formula  method  remark  result
P4/mmm MnIr(112) on F-43m InSb(110)  r²SCAN+rVV10  -  shortest nearest-neighbour distance across the interface 2.64 Å; interface dipole 0.05 eV
GdB2 on β-Ga2O3(001)  r2SCAN  -  interfacial energy γ -2.80 J/m²
film of cubic ScPtSb(110) on tetragonal SnO$_{2}$(110)  r²SCAN+rVV10  -  separation work 1.53 J/m²; shortest nearest-neighbour distance across the interface 2.07 Å; interface dipole -1.49 eV
rutile-type RuO$_{2}$(110) deposited on stannite-type Cu$_{2}$CdGeTe$_{4}$(001)  r²SCAN+rVV10 with HSE06 band edges  this method failed a lab check: a barrier's change between two metals on one substrate  n-SBH 0.14 eV; p-SBH 0.39 eV
hexagonal Zr$_{3}$Al$_{3}$C$_{5}$(0001) deposited on hexagonal BN(0001)  r²SCAN+rVV10 with HSE06 band edges  this method failed a lab check: a barrier's change between two metals on one substrate  n-SBH 2.94 eV; p-SBH 2.58 eV
film of cubic HfN(100) on cubic ZnSe(110)  r²SCAN+rVV10  this method failed a lab check: work of separation  separation work 1.22 J/m²
Cmcm MgTi2O5(001) on I-42d ZnSnSb2(110)  r²SCAN+rVV10  -  separation work 0.43 J/m²; shortest nearest-neighbour distance across the interface 2.01 Å; interface dipole -2.07 eV
amorphous Si$_{3}$N$_{4}$/GaAs(001)  r²SCAN with dielectric-dependent hybrid r²SCAN band edges  not checked against measurements  ΔE$_{v}$ (barrier for holes) 1.19 eV; IPE barrier Φ$_{e}$ 3.62 eV